With transition-state theory on HSE06-D3(BJ)//r²SCAN+rVV10 with a ωB97M-V cluster correction, we obtain for the reaction O-Ta(NMe2)4* + H2O2 → O-Ta(NMe2)3(OOH)* + HNMe2 (co-reactant's ligand exchange; following O-H* + Ta(NMe2)5 → O-Ta(NMe2)4* + HNMe2; the grafted Ta is bonded to one O of the surface) on α-cristobalite SiO₂(101) slab with 4.9 single Si–OH groups per square nanometer of surface (1.63 nm² cell) (remark: r2SCAN+rVV10 missed its lab check on barriers; a lower path may exist) a common logarithm of the reaction rate in s⁻¹ per open site under 1 Torr of reactant gas at 100 °C of 5.0, a common logarithm of the reaction rate in s⁻¹ per open site under 1 Torr of reactant gas at 200 °C of 4.2, a common logarithm of the reaction rate in s⁻¹ per open site under 1 Torr of reactant gas at 300 °C of 3.7, a common logarithm of the reaction rate in s⁻¹ per open site under 1 Torr of reactant gas at 400 °C of 3.4, a decadic logarithm of the unimolecular rate constant (s⁻¹) for reaction of the adsorbed complex at 100 °C of 7.9 and a decadic logarithm of the unimolecular rate constant (s⁻¹) for reaction of the adsorbed complex at 200 °C of 8.9.
With binary-encounter-Bethe (BEB) theory on G0W0 levels//ωB97X-D3(BJ), we obtain for gaseous AlMe(NH2)2 (name: diamido(methyl)aluminium) (remark: not checked against measurements) an electron-impact ionisation rate coefficient for Maxwellian electrons at kT = 2 eV of 3.6e-16 m³/s, an electron-impact ionisation rate coefficient for Maxwellian electrons at kT = 3 eV of 2.8e-15 m³/s, an electron-impact ionisation rate coefficient for Maxwellian electrons at kT = 5 eV of 1.7e-14 m³/s and an electron-impact ionisation rate coefficient for Maxwellian electrons at kT = 10 eV of 8.7e-14 m³/s.
With rev-vdW-DF2, we obtain for the transition state for diffusion of B into the Ni-terminated δ-Ni2Si(100) surface (axes b < a < c, 1.9 B atoms/nm², between its most stable site up to 2.15 Å deep and that 2.15 to 4.3 Å deep) (remark: a whole plane shifted sideways, so it may depend on the slab's size) a Δz of B from the topmost clean-surface atoms (positive outward) of -3.38 Å, a d_min(B–Ni) of 1.84 Å, a d_min(B–Si) of 2.25 Å and a net charge on boron (Bader partitioning) of -0.19 e.
Calculations on the etch step (*Ge)(*Si)GeCl2 + Cl(g) → (*Ge)GeCl3 + *Si• (Cl• breaking the Ge-Si back bond, from the Ge side; once the site has reacted with 1 Cl2) on Si₀.₅Ge₀.₅(100)-(2×1) with one Cl per dimer atom (at a site where one Ge atom starts bonded to Cl at 2.18, Cl at 2.27, Si at 2.44, Ge at 2.53 Å, 1.22 nm² cell) with HSE06-D3(BJ)//r²SCAN+rVV10 with a CCSD(T) cluster correction (remark: this method missed its lab check on barriers; includes the strain of a crowded layer; one random arrangement of the alloy; semilocal DFT tends to lower or remove radicals' barriers; the path was followed in a higher electronic state; the saddle may be that of another motion) yield an activation energy from the adsorbed state of 0.12 eV and a reverse barrier of 2.02 eV.
With r2SCAN, we obtain for a Zn atom (bonded to 4 O; 2.68 Å from the defect) at interstitial H (charge +1; as a hydroxyl; nearest metals Zn at 2.4 Å, Zn at 2.4 Å, Zn at 2.4 Å, Zn at 2.7 Å and Ga at 2.7 Å) in amorphous Ga-Zn-O with Ga:Zn = 1:1 (remark: not checked against measurements; a learned potential made the glass; without the cell's charged background, about 0.2 eV higher per unit of positive charge; with the core hole its sign may differ) a Zn 1s BE shift (initial state only) vs. mean Zn BE of the defect-free film of 0.18 eV and a Zn 1s BE shift (initial state only, same atom, defective minus pristine) of -0.06 eV.
With CCSD(T)//ωB97X-D3(BJ), we obtain for the gas-phase dissociation VCpF → VF + Cp (remark: not checked against measurements) a bond strength (BDE, 0 K) of 4.86 eV.
With RPBE, we obtain for an isolated V adatom on Fe(100) (remark: the same calculation in r2SCAN+rVV10 missed its lab check on barriers; functionals disagree on its spin) an exchange-mechanism migration barrier of the adatom at the surface of 0.758 eV.
Calculations on N on O's site next to Y on Hf's site in HfZrO4 (Pc) (polar orthorhombic phase, Hf and Zr in alternate (001) planes, charge +3, spin 1/2, on the O site with 2 Hf and 1 Zr at a mean 2.11 Å, about C1 symmetry, nucleus: Zr with 6 O at 1.99 to 2.24 Å and 1 N at 2.26 Å, 2.26 Å from the atom with the most spin) with r²SCAN on HSE06 geometries (remark: the isotropic part is numerically unsure by about 3 MHz; the isotropic part lacks core polarization; in a test radical the isotropic part was over 25% off the all-electron value) yield a ⁹¹Zr Fermi contact term A_iso of 9.43 MHz.
Calculations on Ga interstitial at the perfect screw dislocation in silicon (Si) (Fd3̄m) (Burgers vector 1/2⟨110⟩, line along ⟨110⟩, core structure: glide set, reconstructed with a double period, one defect per 15.4 Å of line) with HSE06 on r²SCAN geometries (remark: not checked against measurements) yield a most stable charge state at the dislocation core with the Fermi level at mid-gap of 0.00 e, an equilibrium charge state q in the bulk for EF = E_VBM + Eg/2 of 1 e, a core-site defect level (+1/0) above bulk Ev of 0.48 eV and a core-site defect level (0/-1) above bulk Ev of 0.66 eV.
With harmonic transition-state theory on rev-vdW-DF2, we obtain for the reaction HfCp(NH)Cl2* + H* → HfCp(NH)Cl* + HCl* on Hf/N-terminated HfN(100) (remark: this method missed its lab check on barriers; the surface itself rearranges; freeing the products takes more than this barrier; only an estimate, as no saddle converged; a reactant or product has no intact minimum) a log₁₀(k1/s⁻¹), forward step, per site with θ = 1 for each adsorbed reactant, T = 200 °C of -10.6, a log₁₀(k1/s⁻¹), forward step, per site with θ = 1 for each adsorbed reactant, T = 300 °C of -6.5 and a log₁₀(k1/s⁻¹), forward step, per site with θ = 1 for each adsorbed reactant, T = 400 °C of -3.7.
With DD-PBE0 on HSE06 geometries, we obtain for Ge on Al's site next to interstitial N in wurtzite AlN (P63mc) (charge +1, spin 1/2, about Cs symmetry, nucleus: N with 1 Ge at 1.84 Å and 3 Al at 1.89 to 1.94 Å, 2.82 Å from the atom with the most spin, mean of 2 alike) a ¹⁴N Fermi contact hyperfine constant of 2.75 MHz, a ¹⁴N dipolar HFCC A_dip (A∥ = A_iso + 2A_dip) of 0.90 MHz, a ¹⁴N quadrupole coupling constant e²qQ/h of 1.97 MHz and an integrated spin magnetization in the atom's Voronoi volume of 0.014 electrons.
Calculations on a surface Ru atom (bonded to 9 Ru, and to 2 C of the adsorbate; 0.1 Å above the adsorbate-free surface's top heavy atom; one of 2 alike) beside intact adsorbed (benzene)(1,3-cyclohexadiene)ruthenium on Ru(0001) (clean surface) (coverage 0.99 per nm²) with r²SCAN on r²SCAN+rVV10 geometries (remark: partly dissociated, with a bond stretched by over 18%) yield a ground-state q_Bader(Ru) of 0.07 e and a net Bader charge of the core-ionized ruthenium atom, core-hole charge included of -0.23 e.
With r²SCAN+rVV10, we obtain for the reaction Ga* + en(g) → Ga(en)* (en = ethylenediamine) at a top Ga atom (originally bonded to 3 F and 2 O) on fluorinated β-Ga₂O₃(010) with 11.6 F/nm² (1.37 nm² cell) (remark: not checked against measurements; the surface is metastable, as it has a lower form) an energy of reaction for ligand uptake of -3.42 eV.
With HSE06, we obtain for Ti on B's site in BN (F-43m) (net spin 0 μB at charge +1 and 1 μB at charge 0) a trap level Et − Ev (0/+1) of 3.25 eV and a trap depth Ec − Et (0/+1) of 2.54 eV.
Calculations on Ru(CO)₄ on Ru/Si-terminated RuSi(110) (CsCl type) with 4.1 I/nm² precoverage (0.97 nm² cell) with r²SCAN+rVV10//rev-vdW-DF2 (remark: the same calculation in rev-vdW-DF2 missed its lab check on clean surfaces; it may split as it lands) yield a ΔΔE_ads vs. clean surface (positive = weaker binding) of 1.07 eV.
Calculations on P substituting for B in cubic boron arsenide (neutral) with HSE06 (partly with r²SCAN force constants) + T-matrix (remark: not checked against measurements; rough, as its electronic state depends on the k-points; the force constants are rough) yield a lowest-lying phonon scattering resonance frequency, phase-shift derived, sharp or broad of 2.2 THz.
With optB88-vdW//rev-vdW-DF2, we obtain for the reaction Mo(CH2CHCH2)Cp(CO)2* → Mo(cyclo[CCHCHCHCH])(CH2CHCH2)(CO)2* + H* on Mo(110) precovered with 11.4 O per nm² (1.75 nm² cell) (remark: the same calculation in rev-vdW-DF2 missed its lab check on clean surfaces' barriers; the layer has a lower arrangement that the search missed; the layer rearranges into a higher form than its reference, and a lower one may exist; it binds differently on the clean surface) a change in transition-state energy from the clean surface, with both energies relative to the gas of 4.28 eV.
Calculations on B substituting for As in ordered AlSb₀.₇₅As₀.₂₅ (P4̄3m) (an ordered alloy) with HSE06 yield a maximum stable charge state, q_max of 0.00 e and a lower limit of the stable charge states of -2 e.
Calculations on a single Ir adatom on monolayer MoS2 with r²SCAN+rVV10 yield a distance to the closest S atom at the energetically most favorable site of 2.21 Å, an elevation above the unadsorbed surface's outermost atom at the energetically lowest site of 1.14 Å, a Bader charge at the most stable site of 0.20 e and an absolute value of the Hirshfeld-projected spin moment on the adatom, most stable site of 0.57 μB.
Calculations on Pt₂Al₃ (P3̄m1) with r2SCAN (remark: not checked against measurements) yield a bulk ballistic G/A along [112̄0] (T = 300 K) of 0.484 ×10¹⁵ S/m².
Calculations on a Ga atom (bonded to 4 O at 1.81 to 1.86 Å) in amorphous 2:1:2 indium-gallium-zinc oxide (defect-free, quenched sample 5) with LAK on r²SCAN geometries (remark: such values missed their lab check; a learned potential made the glass) yield a NQCC C_Q for Ga-71 of -11.2 MHz.
Calculations on the F–Ti complex (F_O–Ti_Hf) in monoclinic hafnium oxide (charge +1, on the O site with 3 Hf at 2.04 to 2.14 Å) with r2SCAN (remark: such values missed their lab check, which had only other elements; the frozen core may make Hf's shifts 10 to 20% too large) yield an initial-state Hf 4f core-level binding energy shift relative to the pristine crystal for an atom 2.7 Å from the defect center of 0.42 eV, an initial-state Hf 4f core-level binding energy shift relative to the pristine crystal for an atom 3.2 Å from the defect center of 0.48 eV and an initial-state Hf 4f core-level binding energy shift relative to the pristine crystal for an atom 4.3 Å from the defect center of 0.08 eV.
Calculations on the B adatom on the (111) surface of copper (Cu) (Fm3̄m) (unreconstructed, with the A step (close-packed, with a square microfacet), on the vicinal (557) surface with terraces 12.4 Å wide, one B per 7.6 Å of step, with B at the step, bonded to 2 Cu of the step's foot and 2 Cu of the step's edge) with PBEsol (remark: not checked against measurements) yield an energy relative to the most stable terrace site of -1.17 eV.
With RPBE, we obtain for Ag₃Sn (Pmmn) (D0a structure, axes b < c < a, in shear on (010) along [100], other stresses relaxed) (remark: not checked against measurements) an engineering shear strain γm corresponding to the stress maximum of 12.2 %.